Calculated properties

1. rhombohedral AlIn₃PAs₃ (R3m, No. 160): HSE06 mean atomic volume 26 Å3/atom
2. monoclinic AlIn₃N₂SbP (Cm, No. 8): r²SCAN mean atomic volume 21 Å3/atom
3. orthorhombic WMnB₄ (Immm, No. 71): r²SCAN mean atomic volume 9 Å3/atom
4. Ba2SrCl6 (P-62m): LDA mean atomic volume 26 Å3/atom